With DFT (r2SCAN), we obtain for monoclinic Y2TaNbO8 in P2, no. 3 a hole effective mass (harmonic mean over directions) of 1.821 m_0.

With DFT-PBE, we obtain for cubic TiPtSi in F-43m, no. 216 (using the HfPtSi cell parameters) a calculated direct gap Eg,dir of 1.681 eV.